Simulation summary

compound; functional; remark; Rh-Cl bond length in the transition state (breaking bond) [Å]; ν_imag of the transition state (magnitude, slab frozen) [cm^-1]; q_ads(TS), net Bader charge [e]; zero-point energy correction to the forward activation energy [eV]
the reaction RhCl* → Rh* + Cl* on Si-terminated MnP-type RhSi(011) (axes b < a < c); rev-vdW-DF2; -; 2.38; 53; -0.88; -0.01
RhCl(PF₃)₂* → Rh(PF₃)₂* + Cl* on Rh(111); rev-vdW-DF2; it probably has a faster way to split; 3.15; 26; -0.39; 0.00